LiAl5O2N4 in P2/m; r²SCAN; fraction of the Wulff shape covered by the predominant {hkl} family: 66 %; Wulff crystal sphericity: 0.67
tetragonal VW$_{4}$Bi in #129; r²SCAN; shear modulus of elasticity: 51 GPa; modulus of elasticity: 132 GPa
tetragonal InGaSn$_{2}$ in #122; r2SCAN+rVV10; net magnetization: 0.00 Bohr magnetons per atom
tetragonal LiMgOF in #129; r²SCAN; calculated band-gap energy: 6.37 eV
orthorhombic NbAlB in #63; r²SCAN; K$_{0}$: 192 GPa
rhombohedral Sr$_{3}$Po$_{2}$Br$_{2}$ in #166, Rb substituting for Sr; the study of a defect (r2SCAN+rVV10, along one configuration coordinate); room-temperature spectral width of the acceptor emission: 0.37 eV; Huang-Rhys factor of the defect: 26.1
rhombohedral CsLa$_{4}$InTe$_{4}$ in #166, (0001) facet; r2SCAN+rVV10; surface formation energy: 0.43 J m⁻²
trigonal CrGe$_{3}$Te$_{5}$ in #156; r2SCAN+rVV10; mass density: 6.19 g cm⁻³; energy above the lowest-energy combination of other phases: 21 meV/atom; energy of cohesion: 3.34 eV/atom; electronic density of states at the Fermi level N(E$_{F}$): 0.26 per eV per atom
cubic CoNiAl$_{2}$ in #225; r²SCAN; net transport spin polarization along the majority-spin direction: 66 %; lowest plasma frequency ω$_{p}$ along any direction: 6.22 eV; maximum directional plasma frequency ω$_{p}$,max: 6.22 eV; ρλ: 11.8 10⁻¹⁶ Ω m²; resistivity times electron mean free path along the axis where the product is smallest: 11.8 10⁻¹⁶ Ω m²; resistivity × electron MFP, worst axis: 11.8 10⁻¹⁶ Ω m²
Na18Mg18RhSnBi16 in P4mm; r2SCAN+rVV10; K$_{0}$: 27 GPa
trigonal Rb$_{2}$Ba$_{4}$Mn$_{5}$TeO$_{18}$ in #164; r2SCAN+U; formation energy: -2.23 eV/atom
trigonal K$_{2}$Sc$_{9}$Te$_{10}$ in #164; r2SCAN+rVV10; mass density: 4.97 g cm⁻³; energy above the lowest-energy combination of other phases: 56 meV/atom; energy of cohesion: 4.38 eV/atom; electronic density of states at the Fermi level N(E$_{F}$): 0.40 per eV per atom
Hf2BiH in P4/nmm; r2SCAN+rVV10; net magnetization: 0.00 Bohr magnetons per atom
monoclinic MnSbS$_{2}$Br in #12; r2SCAN+U+rVV10; formation energy: -0.79 eV/atom
TiGe2O6 in Pbcn; r²SCAN; K$_{0}$: 235 GPa
orthorhombic zinc tin nitride in #26; r2SCAN+rVV10; formation energy: -0.15 eV/atom